DFT results

DFT (r2SCAN) run on tetragonal OsSm2Li7 in P4/mmm, #123 finished: density ρ = 3.92 g cm⁻³, E_compound − E_competing phases = 18 meV/atom, electronic density of states at the Fermi level N(E_F) = 0.48 per eV per atom
r2SCAN+U run on MnHAsO3 in P-1 finished: density ρ = 3.33 g cm⁻³, E_compound − E_competing phases = 74 meV/atom
DFT (r2SCAN) run on cubic SnTaNi2 in Fm-3m, #225 finished: density ρ = 11.99 g cm⁻³, cohesive energy of the solid = 5.30 eV per atom, electronic density of states at the Fermi level N(E_F) = 0.42 per eV per atom
r2SCAN+rVV10 run on Cs4Sn3Br12 in P4/m, no spin finished: density ρ = 4.44 g cm⁻³, cohesive energy of the solid = 3.02 eV per atom, electronic density of states at the Fermi level N(E_F) = 0.206 per eV per atom
DFT-PBE run on hexagonal Hf5GeC4 in P63/mmc, #194 finished: density ρ = 12.03 g cm⁻³, E_compound − E_competing phases = 1 meV/atom, cohesive energy of the solid = 7.61 eV per atom, electronic density of states at the Fermi level N(E_F) = 0.24 per eV per atom
r2SCAN+rVV10 run on trigonal AlBaRbF6 in P3m1, #156 finished: density ρ = 4.85 g cm⁻³, E_compound − E_competing phases = -11 meV/atom, cohesive energy of the solid = 5.26 eV per atom
DFT (r2SCAN) run on trigonal Tl7Cs2F9 in P3, #143 finished: density ρ = 7.24 g cm⁻³, E_compound − E_competing phases = 40 meV/atom, cohesive energy of the solid = 3.39 eV per atom
r2SCAN+rVV10 run on InPS4 in I-4 finished: density ρ = 3.16 g cm⁻³, E_compound − E_competing phases = 1 meV/atom, cohesive energy of the solid = 3.57 eV per atom; vs experimental value: density = 3.177 g/cm³ (tetragonal, calculated from X-ray cell)
DFT (r2SCAN) run on Sr2Cu2SnSe4 in R-3m finished: density ρ = 5.51 g cm⁻³, E_compound − E_competing phases = 93 meV/atom, cohesive energy of the solid = 3.88 eV per atom
DFT-PBE run on orthorhombic BeNi2As in Pmmn, #59 finished: density ρ = 7.53 g cm⁻³, E_compound − E_competing phases = 203 meV/atom, cohesive energy of the solid = 4.22 eV per atom, electronic density of states at the Fermi level N(E_F) = 0.47 per eV per atom
r2SCAN+rVV10 run on trigonal TaIrBa2S6 in P-3m1, #164 finished: density ρ = 6.06 g cm⁻³, E_compound − E_competing phases = 5 meV/atom, cohesive energy of the solid = 5.45 eV per atom
DFT-PBE run on simple hexagonal Ge finished: density ρ = 6.23 g cm⁻³, E_compound − E_competing phases = 245 meV/atom, cohesive energy of the solid = 3.49 eV per atom, electronic density of states at the Fermi level N(E_F) = 0.44 per eV per atom; vs experimental value: Ge (Fd-3m): density = 5.323 g/cm³ (at STP), cohesive energy = 374.5 kJ/mol (heat of sublimation)